r2SCAN meta-GGA run on (312)-oriented NaSrCaGeN₃ surface in C2/c finished: surface energy = 0.87 J/m2
r²SCAN+rVV10 run on (102)-oriented MgSb₂S₄ surface in Pnma finished: surface energy = 0.41 J/m2